Al5InN4Sb2 (space group R3, No. 146) | r2SCAN meta-GGA | average DOS within approximately ±0.4 eV of the Fermi level: 0.053 states/eV per atom